GGA-PBEsol gives Ti2TaNi (space group P4/mmm) (remark: doubtful: it relaxed to a cell whose proportions differ from the given one's by over 8%) a V/N of 15.1 Å³/atom.